First-principles data

trigonal InCuP₂Se₆ in P-31c, #163 was studied in r²SCAN+rVV10, where its ΔEf equals -0.29 eV atom⁻¹.

Within r²SCAN, hexagonal Rh₉Sr₂B₆ in P6/mmm, #191 is found to have a ΔEf of -0.57 eV atom⁻¹.

Within r²SCAN, monoclinic Al₂MgO₄ in P2/c, #13 is found to have a ΔEf of -3.18 eV atom⁻¹. Experiment gives Al2MgO4 (spinel, Fd-3m) a formation enthalpy of -2303.6 kJ/mol (298 K).

tetragonal Ru₄UThY₂ in I-42m, #121 was studied in GGA-PBE, where its ΔEf equals -0.27 eV atom⁻¹.

Within r²SCAN, CsCu2Se2 in I4/m is found to have a ΔEf of -0.58 eV atom⁻¹.

Within GGA-PBE, rhombohedral CrB₃ in R-3m, #166 is found to have a ΔEf of -0.30 eV atom⁻¹.

rhombohedral AlCdSbTe in R3m, #160 was studied in r²SCAN+rVV10, where its ΔEf equals -0.36 eV atom⁻¹.

Within r²SCAN+rVV10, Ra3TiS5 in I4/mcm is found to have a ΔEf of -2.15 eV atom⁻¹.

monoclinic OsCaSiO₅ in C2/c, #15 was studied in r²SCAN, where its ΔEf equals -2.40 eV atom⁻¹.

hexagonal V₆ScGe₄As₂ in P6/mmm, #191 was studied in r²SCAN, where its ΔEf equals -0.55 eV atom⁻¹.

monoclinic AgLi₄I₅ in Cc, #9 was studied in GGA-PBE, where its ΔEf equals -1.05 eV atom⁻¹.

MoO3 in Pm was studied in r²SCAN+rVV10, where its ΔEf equals -2.05 eV atom⁻¹. In the lab, MoO3 (orthorhombic MoO3 type, Pnma) shows a formation enthalpy of -180.3 kcal/mol (298 K).

orthorhombic CdCsI₃ in F222, #22 was studied in HSE06, where its ΔEf equals -1.11 eV atom⁻¹.

monoclinic NaKSi₂O₅ in P2₁, #4 was studied in r²SCAN, where its ΔEf equals -2.71 eV atom⁻¹.

hexagonal Au₄PtCa in P6₃mc, #186 was studied in r²SCAN, where its ΔEf equals -0.41 eV atom⁻¹.

Na3Fe4As4 in P4mm was studied in r²SCAN, where its ΔEf equals -0.33 eV atom⁻¹.